First-principles data

- reaction Ru(tmm)* → Ru(CH2C(CH)CH2)* + H* on Ru(10-15), tmm: trimethylenemethane: rev-vdW-DF2 (remark: this method puts whole depositions too far uphill) reaction energy (each species adsorbed separately) -0.18 eV
- reaction Hf(HN(CH3)2)(N(CH3)2)2(NH)* → Hf(N(CH3)2)2(NH)* + HN(CH3)2* on Hf/N-terminated HfN(100): harmonic transition-state theory on RPBE//rev-vdW-DF2 (remark: the program warned about an electronic state) log10 of the forward rate constant in s⁻¹ (200 °C) -0.7, log10 of the forward rate constant in s⁻¹ (300 °C) 1.7, log10 of the forward rate constant in s⁻¹ (400 °C) 3.4, log10 of the backward rate constant in s⁻¹ (300 °C, per site at unit coverages) 2.9